We ran ωB97M-V/SMD//B3LYP-D4 on H2O2 + GeH(GeH3)2(SiH3) → H2O + GeH(GeH3)2(OSiH3) (in water) (undissociated solutes at 1 mol L⁻¹ in pure water, no explicit solvent molecules) (remark: checked against only a few measurements) and found that its free-energy change ΔG from reactants to products at 25 °C is -414.8 kJ mol⁻¹ and its electronic energy change of the reaction is -428.8 kJ mol⁻¹.

We ran LC-ωPBE-D3(BJ)/SMD//B3LYP-D4 on CH3C(O)OOH + SiH(OH)(SiH3)2 → CH3COOH + Si(OH)2(SiH3)2 (in water) (undissociated solutes at 1 mol L⁻¹ in pure water, no explicit solvent molecules) (remark: checked against only a few measurements) and found that its free-energy change ΔG from reactants to products at 25 °C is -435.6 kJ mol⁻¹.

When H2O2 + InCl2(PH2)(H2O) → H2O + InCl2(OPH2)(H2O) (in water) (undissociated solutes at 1 mol L⁻¹ in pure water, no explicit solvent molecules) is calculated with DLPNO-CCSD(T)/CBS//B3LYP-D4 plus ωB97M-V/SMD solvation (remark: checked against only a few measurements), the free-energy change ΔG from reactants to products at 25 °C is -294.8 kJ mol⁻¹.

When H2O + SiH(GeH3)3 → Si(OH)(GeH3)3 + H2 (in water) (undissociated solutes at 1 mol L⁻¹ in pure water, no explicit solvent molecules) is calculated with DLPNO-CCSD(T)/CBS//B3LYP-D4 plus ωB97M-V/SMD solvation (remark: checked against only a few measurements), the free-energy change ΔG from reactants to products at 25 °C is -37.6 kJ mol⁻¹.

We ran ωB97M-V/SMD//B3LYP-D4 on H2O + Ga(OH)2(SbH2)(H2O) → Ga(OH)3(H2O) + SbH3 (in water) (undissociated solutes at 1 mol L⁻¹ in pure water, no explicit solvent molecules) (remark: checked against only a few measurements) and found that its free-energy change ΔG from reactants to products at 25 °C is -0.1 kJ mol⁻¹ and its electronic energy change of the reaction is 21.6 kJ mol⁻¹.

When H2O + Ge(SiH3)2(OSiH3)2 → Ge(OH)(SiH3)(OSiH3)2 + SiH4 (in water) (undissociated solutes at 1 mol L⁻¹ in pure water, no explicit solvent molecules) is calculated with ωB97M-V/C-PCM//B3LYP-D4 (remark: checked against only a few measurements), the free-energy change ΔG from reactants to products at 25 °C is -44.2 kJ mol⁻¹.

We ran LC-ωPBE-D3(BJ)/SMD//B3LYP-D4 on SiF2(CH2SiH3)2 + H2O → SiH3(CH3) + SiF2(OH)(CH2SiH3) (in water) (undissociated solutes at 1 mol L⁻¹ in pure water, no explicit solvent molecules) (remark: checked against only a few measurements) and found that its free-energy change ΔG from reactants to products at 25 °C is -86.7 kJ mol⁻¹.

When the transformation of Si(OH)2(NH2)(NHSiH3) plus H3PO4 into SiH3(NH2) plus Si(OH)2(NH2)(OP(O)(OH)2) under aqueous conditions (undissociated solutes at 1 mol L⁻¹ in pure water, no explicit solvent molecules) is calculated with PBE0-D3(BJ)/SMD//B3LYP-D4 (remark: checked against only a few measurements), the free-energy change ΔG from reactants to products at 25 °C is -45.2 kJ mol⁻¹.

We ran LC-ωPBE-D3(BJ)/SMD//B3LYP-D4 on the aqueous reaction NH2OH + Si(OH)(OSiH3)3 → Si(ONH2)(OSiH3)3 + H2O (undissociated molecules at 1 mol/L in pure water, no explicit solvent) (remark: checked against only a few measurements) and found that its free-energy change ΔG from reactants to products at 25 °C is 14.0 kJ mol⁻¹.

When the aqueous reaction H2O + SiH3Br → HBr + SiH3(OH) (undissociated molecules at 1 mol/L in pure water, no explicit solvent) is calculated with PBE0-D3(BJ)/SMD//B3LYP-D4 (remark: checked against only a few measurements), the free-energy change ΔG from reactants to products at 25 °C is 12.1 kJ mol⁻¹.

We ran ωB97M-V/SMD//B3LYP-D4 on the reaction in water with H2O and Hf(OH)3(OHfF(OH)2) as reactants and HfF(OH)3 and Hf(OH)4 as products (undissociated solutes at 1 mol L⁻¹ in pure water, no explicit solvent molecules) (remark: checked against only a few measurements) and found that its free-energy change ΔG from reactants to products at 25 °C is 3.7 kJ mol⁻¹ and its electronic energy change of the reaction is 38.4 kJ mol⁻¹.

We ran PBE0-D3(BJ)/SMD//B3LYP-D4 on H2O2 + GeH(OH)2(SiH3) → H2O + Ge(OH)3(SiH3) (in water) (undissociated solutes at 1 mol L⁻¹ in pure water, no explicit solvent molecules) (remark: checked against only a few measurements) and found that its free-energy change ΔG from reactants to products at 25 °C is -377.8 kJ mol⁻¹.